Compound & Symmetry & measured & Functional & Result \\
\hline
FePt3 & Cmmm & FePt3 (phase not stated): ordered moment = 3.3 μB (for Fe) & r2SCAN & site moments (Fe) 3.44 μB \\
LiBeAs & P4/nmm & - & r2SCAN & elastic constant (C11) 161 GPa; elastic constant (C12) 6.0 GPa; elastic constant (C13) 20.7 GPa; elastic constant (C33) 102 GPa; elastic constant (C44) 38.0 GPa; elastic constant (C66) 14.5 GPa \\